DFT results

ordered Rb0.5K0.5AlF4 (Cmmm), neutral F self-interstitial (F(i)), 24-atom cell by HSE06@PBE → theoretical widest gap in the density of states around EF 5.839 eV, theoretical energy gap between occupied and unoccupied states 3.700 eV, net spin magnetic moment per cell 1 Bohr magnetons, largest local magnetic moment (spin contribution) 0.449 Bohr magnetons
Cd4Hg2Se5S (P3m1) by PET-OMat-S (machine-learned potential) → second-order elastic constant C44 13.30 GPa, highest Γ-point phonon frequency of the simulation cell 254.8 cm-1, Cd2HgS3–Cd2HgSe3 mixing energy (P3m1 endmembers as reference) 0.043 meV atom⁻¹, Poisson's ratio νH in the Hill approximation 0.345, isotropic aggregate VP 3.295 km/s, shear sound speed (polycrystalline) 1.601 km/s
ZrTiC (R3m) by DFT-LDA → density of states N(E) averaged over approximately EF ± 0.2 eV 0.532 states/eV per atom, Fermi-surface average of vF 3.269 10⁵ m/s
alpha-diarsenic tritelluride (C2/m), two-dimensional (2D) nanosheet, 2 layers by optB86b-vdW → conduction band minimum below the vacuum level 4.35 eV